Compound, Symmetry, System, Method, Remark, Result
wurtzite GaN, P63mc, "Li on Ga's site next to interstitial Li, charge 0, spin 1/2, about Cs symmetry", hybrid DFT (HSE06), -, net spin magnetization summed over all Ga sites -0.02 electrons; net spin magnetization summed over all Li sites 0.03 electrons; net spin magnetization summed over all N sites 0.99 electrons
β-Ga2O3, C2/m, "Li on Ga's site next to a vacancy of O, charge +1, spin 1/2, on the Ga site with 4 O at a mean 1.84 Å and the O site with 3 Ga at a mean 1.91 Å, about C1 symmetry", DD-PBE0 on HSE06 geometries, -, net spin magnetization summed over all Ga sites -0.02 electrons; net spin magnetization summed over all Li sites 0.00 electrons; net spin magnetization summed over all O sites 1.02 electrons
IGZO, P2/m, "substitutional Mg on the Zn site next to substitutional W on the In site, Ga and Zn ordered in rows, charge +1, spin 1, on the In site with 6 O at a mean 2.19 Å, about C1 symmetry", DD-PBE0 on HSE06 geometries, sensitive to the k-mesh, net spin magnetization summed over all Ga sites 0.01 electrons; net spin magnetization summed over all In sites 0.07 electrons; net spin magnetization summed over all Mg sites 0.00 electrons; net spin magnetization summed over all O sites 0.38 electrons; net spin magnetization summed over all W sites 1.53 electrons; net spin magnetization summed over all Zn sites 0.01 electrons
gallium phosphide, -, "substitutional O on the P site next to substitutional Te on the P site, charge +1, spin 1/2, about C1 symmetry", hybrid DFT (HSE06), this charge is never the stable one, net spin magnetization summed over all Ga sites 0.61 electrons; net spin magnetization summed over all O sites 0.10 electrons; net spin magnetization summed over all P sites 0.29 electrons; net spin magnetization summed over all Te sites 0.01 electrons